First-principles data

Q: What does AM05 give for Co4Si (cobalt silicide) in #87 (remark: doubtful: it includes the strain energy of another functional's geometry)?
A: The formation enthalpy is -0.26 eV/atom.

Q: What does DFT-PBEsol give for Ta2MoN3 (tantalum molybdenum nitride) in #155?
A: The formation enthalpy is -1.06 eV/atom.

Task: estimate the SevenNet-0 (machine-learned potential) result for Au3PSe4 in #121.
Answer: formation enthalpy -0.03 eV/atom

Q: What does DFT-r2SCAN give for CuHf3N4 in Pm-3m?
A: The formation enthalpy is -1.42 eV/atom.

Task: estimate the BEEF-vdW result for ZrTa2Si2 in P4/mbm.
Answer: formation enthalpy -0.64 eV/atom

Task: estimate the GAM result for Ba2LiO3 (barium lithium oxide) in #71.
Answer: formation enthalpy -1.76 eV/atom

Task: estimate the PET-OMat-S (machine-learned potential) result for LiB (lithium boride) in #194.
Answer: formation enthalpy -0.17 eV/atom

Task: estimate the PBEsol+D3 result for Ga5AgS4Se4 in #111 (remark: doubtful: it includes the strain energy of another functional's geometry).
Answer: formation enthalpy -0.59 eV/atom

Q: What does DFT (LDA) give for Cd4ZnSSe4 in #44?
A: The formation enthalpy is -0.56 eV/atom.

Q: What does DFT-HSE06 give for TaSi4C5 in #156?
A: The formation enthalpy is -0.11 eV/atom.

Task: estimate the MACE-MPA-0 (machine-learned potential) result for LaNi2Ga intermetallic in #166.
Answer: formation enthalpy -0.52 eV/atom

Q: What does RPA@r2SCAN give for AgBO2 in #12?
A: The formation enthalpy is -1.62 eV/atom.

Q: What does DFT-HSE06 give for LiAg intermetallic in #166 (remark: doubtful: it includes the strain energy of another functional's geometry)?
A: The formation enthalpy is -0.13 eV/atom.

Q: What does r2SCAN+SOC give for BaIn2Te4 in I422?
A: The formation enthalpy is -0.97 eV/atom.

Task: estimate the PET-OMat-S (machine-learned potential) result for InB4AsSb4 in #160.
Answer: formation enthalpy 0.34 eV/atom

Q: What does MACE-MPA-0 (machine-learned potential) give for TaNb6Ag intermetallic in #200?
A: The formation enthalpy is 0.10 eV/atom.